compound & symmetry & system & theory & remark & formation energy [eV/atom] \\
\hline
In$_{4}$TeSe$_{2}$S & Pm & - & rev-vdW-DF2 & - & -0.45 \\
scandium iodide & R$\bar{3}$ & two-dimensional crystal, 1 layer thick & r2SCAN+D3(BJ)-ATM+SOC & - & -1.65 \\
SnZnSSe & P3m1 & two-dimensional crystal, 1 layer thick & rVV10 & - & -0.46 \\
Ti3Mo5 & Im-3m & - & DFT (LDA) & doubtful: it includes the strain energy of another functional's geometry & -0.10 \\